one H2O molecule on free-standing monolayer h-BN with a triangular 16-atom hole (ten B and six N) whose 12 rim atoms are replaced by O, inequivalent top and bottom sides of the relaxed defect, top assigned to one of them by convention / r²SCAN+rVV10 (remark: r2SCAN+rVV10 missed its lab check on the few such cases measured; only a gas that has settled in a well meets a barrier) / energy relative to the free gas (at the transition state for passing through): -0.293 eV